formula, symmetry, case, method, calculated widest gap near the Fermi level [eV], calculated gap between filled and empty levels [eV]
HgZn2Se2Te, #156, "neutral Te vacancy (V_{Te}), calculated in a cell of 24 atoms", HSE, 1.628, 1.628